Computed values

Compound  Symmetry  Method  Energy separation to the next valence band of the same spin [eV]
CuZnTi(PO4)3  R3c, No. 161  r2SCAN  0.04
TlIrTeO6  Imma  r2SCAN  0.11
KCrF3  P4/mmm  r2SCAN+U  1.25
Mg14NiVO16  Pmmm, No. 47  r2SCAN+U  0.00
alpha-MnO(OH)  -  r2SCAN+U  0.00
Tl2OsI2Br4  C2/m, No. 12  r2SCAN+rVV10  0.34
FrMnAtO6  P312, No. 149  r2SCAN+U  0.12
NiSeO4  Pmn21, No. 31  r2SCAN+U  0.07